Co1 Mn5 Zn4 [P4/mmm] by PET-OMat-S (machine-learned potential) (remark: doubtful: it relaxed to a cell whose proportions differ from the given one's by over 8%) => E$_{f}$ 0.0 eV per atom
Mn3FeAl4 [P4/mmm], -4.5% uniaxial strain along [001] by LDA => mean density of states in a window of roughly ±0.2 eV centred on E$_{F}$ 0.996 states/eV per atom, spin polarisation of the electronic states near the Fermi level -76.15 %, largest atomic spin magnetic moment 1.771 Bohr magnetons, magnetocrystalline anisotropy energy (positive for an easy axis) 0.040 meV/atom, MAE density (easy axis if positive) 0.546 MJ/m³, orbital magnetic moment μ$_{L}$ of the most magnetic species 0.062 Bohr magnetons